First-principles data

r²SCAN+U+rVV10 gives RbNiCoCl$_{6}$ [P312] an electrons per atom (filled shells, Cl 3p) of 5.5 and a band centre from the valence band top (filled shells, Cl 3p) of -1.96 eV.
r²SCAN+rVV10 gives CsAgH$_{2}$Cl$_{4}$ [I222] a volume of 25 Å³/atom.
r²SCAN+U predicts that Bi$_{2}$MnGaO$_{6}$ [P1] has a bulk over shear modulus of 2.05, a longitudinal sound speed of 4.46 km/s, a transverse sound speed of 2.43 km/s, a mean sound speed of 2.71 km/s, a Debye temperature of 348 K and a minimum lattice thermal conductivity of 0.97 W/(m K).
DFT (r2SCAN) predicts that TiTaMn$_{2}$Ir$_{2}$Al$_{2}$ [P$\bar{4}$m2] has a nearest neighbours (Ir–Al) of 2.60 Å, a nearest neighbours (Ti–Ir) of 2.60 Å, a nearest neighbours (Mn–Al) of 2.61 Å, a nearest neighbours (Ti–Mn) of 2.61 Å and a nearest neighbours (Ta–Mn) of 2.62 Å.